Computed values

At the DFT-PBEsol level, $\mathrm{V_{Ta}}^{0}$ in TiTaAl$_2$ in Pmmm (32-atom cell) shows an average outward displacement of the defect's nearest neighbors of -0.023 Å and a maximum displacement of a host atom from its unrelaxed position of 0.026 Å.
According to DFT-PBEsol, a neutral Mo vacancy (site 2 of 2) in delta-MoN in P63mc (32-atom cell) has an average outward displacement of the defect's nearest neighbors of -0.002 Å and a maximum displacement of a host atom from its unrelaxed position of 0.121 Å.
At the r2SCAN+rVV10 level, $\mathrm{V_{Te}}^{0}$ (site 4 of 4) in Mo$_3$ReTe$_8$ in Pmm2 (24-atom cell) shows an average outward displacement of the defect's nearest neighbors of -0.076 Å and a maximum displacement of a host atom from its unrelaxed position of 0.119 Å.
According to DFT-PBEsol, $\mathrm{V_{Zr}}^{0}$ in HfZrO$_4$ in Pc (24-atom cell) has an average outward displacement of the defect's nearest neighbors of 0.202 Å and a maximum displacement of a host atom from its unrelaxed position of 0.659 Å.